## LaCuSb in P6_3mc, on the lattice of LaPtSb
GGA-PBEsol results
remark: doubtful
resistivity from phonons at 300 K (in the basal plane): 107.5 μΩ cm
electron-phonon coupling constant λ: 0.771

## Ba2AuCuP2 in P-6m2
r²SCAN results
remark: doubtful
resistivity from phonons at 300 K (in the basal plane): 65.06 μΩ cm
resistivity from phonons at 300 K (along c): 187.2 μΩ cm
electron-phonon coupling constant λ: 0.192
electrons' mean free path at 300 K: 11.26 nm

## Ba3Ca in P4/mmm, on the lattice of Ba3Sr
r²SCAN results
remark: doubtful
resistivity from phonons at 300 K (in the basal plane): 118.5 μΩ cm
resistivity from phonons at 300 K (along c): 147.5 μΩ cm
electron-phonon coupling constant λ: 0.385
electrons' mean free path at 300 K: 3.642 nm

## TiNbAl6 in P4/mmm
r²SCAN results
resistivity from phonons at 300 K (in the basal plane): 16.75 μΩ cm
resistivity from phonons at 300 K (along c): 21.16 μΩ cm
electron-phonon coupling constant λ: 0.125
electrons' mean free path at 300 K: 16.23 nm